Computed values

orthorhombic PbCsBr3, +2.4% biaxial strain in the (001) plane, other dimensions held
functional: GGA-PBEsol
mean nearest-neighbour (NN) spacing: 3.110 Å
shortest Br nearest-neighbour distance: 2.863 Å
maximum distance from Br to its first-shell neighbors: 3.172 Å

ScLiAg2Cl6 (space group Fm-3m, #225), at 1.5 GPa
functional: GGA-PBE
V/N: 22.9 Å3/atom